When ordered Sn0.75Si0.25C (P-43m) (+1.6% biaxial strain in the (001) plane) is calculated with LDA, the harmonic average of the effective mass of holes over crystal directions is 0.506 m0, the total energy per atom referenced to zero strain is 5.769 meV/atom and the average in-plane stress (σ_xx + σ_yy)/2 (tensile > 0) is 4.040 GPa. We ran r2SCAN on SrO2 (I4/mmm) (remark: doubtful) and found that its harmonic average of the effective mass of holes over crystal directions is 2.427 m0. When Pb3ZrTi2O9 (Pm) is calculated with PBEsol (remark: doubtful), the harmonic average of the effective mass of holes over crystal directions is 0.511 m0. When tetragonal perovskite BaTiO3 is calculated with GLLB-SC (remark: doubtful), the harmonic average of the effective mass of holes over crystal directions is 1.323 m0. We ran GLLB-SC on ordered Hf0.25Ti0.75O2 (C2/m) (+2.4% shear strain between [001] and [010]) and found that its harmonic average of the effective mass of holes over crystal directions is 2.528 m0. When ordered Cd0.25Zn0.75S (P-43m) is calculated with GLLB-SC, the harmonic average of the effective mass of holes over crystal directions is 0.421 m0. When γ-HMnO2 (P21/c) (at 4 GPa) is calculated with MS2, the harmonic average of the effective mass of holes over crystal directions is 3.136 m0 and the maximum local spin moment is 3.526 Bohr magnetons. When LiInSe2 (Pna21) (-3% biaxial strain in the (010) plane) is calculated with PBEsol+D3, the harmonic average of the effective mass of holes over crystal directions is 0.434 m0. We ran revTPSS on ordered Hf0.25Zr0.5Ti0.25O2 (C222) (remark: doubtful) and found that its harmonic average of the effective mass of holes over crystal directions is 2.808 m0. We ran LDA on CsCdClI2 (Pmmm) (+0.5% biaxial strain in the (010) plane) and found that its harmonic average of the effective mass of holes over crystal directions is 0.611 m0. We ran PBEsol+D3(BJ) on CdZn5S4Se2 (P3m1) and found that its harmonic average of the effective mass of holes over crystal directions is 0.314 m0. We ran vdW-DF-C09 on LuAgTa4O12 (P-1) (remark: doubtful) and found that its harmonic average of the effective mass of holes over crystal directions is 1.748 m0. When Sn5O6 (P21/c) is calculated with PBEsol, the harmonic average of the effective mass of holes over crystal directions is 0.760 m0. We ran PBEsol on β-Si3N4 and found that its harmonic average of the effective mass of holes over crystal directions is 1.015 m0. We ran LDA+U on CuAsBr2I2 (P2/m) (at 1.5 GPa) (remark: doubtful: the gap is so narrow that the bands may be inverted) and found that its harmonic average of the effective mass of holes over crystal directions is 0.540 m0. We ran r2SCAN on ZnSe (+2.4% biaxial strain in the (001) plane) and found that its harmonic average of the effective mass of holes over crystal directions is 0.286 m0, its total energy per atom referenced to zero strain is 5.784 meV/atom and its average in-plane stress (σ_xx + σ_yy)/2 (tensile > 0) is 1.831 GPa. When unstrained ZnSe (F-43m) is measured, the hole mass is 0.6 m_e (density-of-states).